DFT results

compound & space group & case & theory & remark & result \\
\hline
ordered Ge0.1Si0.9 & I-4, no. 82 & - & DFT (r2SCAN) & - & a-axis length 8.633 angstrom; length of lattice vector c 5.460 angstrom; density 2.656 g/cm^3; mean NN distance 2.359 angstrom \\
Ir2PdNiSi4 & Pm, no. 6 & - & DFT (r2SCAN) & - & density of electronic states g(E) within roughly 0.2 eV on either side of the Fermi level 0.234 states/eV per atom \\
Mg4ReN4 & P-43m, no. 215 & +1.5% biaxial strain parallel to (001) & DFT (PBEsol) & - & average volume per atom 12.7 Å3/atom \\
HfTiC & R3m, no. 160 & +0.5% biaxial strain parallel to (10-10) & optB86b-vdW & - & calculated bandgap 0.00 eV \\
anatase-type zirconium(IV) oxide & - & -2% biaxial strain parallel to (110) & rigid-ion Morse (force field) & - & total energy per atom referenced to zero strain 7.604 meV per atom; average in-plane stress (tensile positive) -4.310 GPa \\
AuAg9In2 & Cmmm, no. 65 & - & revTPSS & - & density of electronic states g(E) within roughly 0.4 eV on either side of the Fermi level 0.292 states/eV per atom \\
tungsten(IV) selenide & - & 2D sheet, isotropic in-plane strain of +1% & DFT (PBE) & without LO-TO splitting & top zone-centre optical mode 296 1/cm \\
Co2Ni2Pd & R-3m & - & PET-OMat-S (machine-learned potential) & - & G_VRH 88.56 GPa; Hill Young's modulus EH 227.6 GPa; elastic constant C11 324.0 GPa; elastic constant C12 126.1 GPa; elastic constant C13 88.21 GPa; elastic constant C33 334.9 GPa \\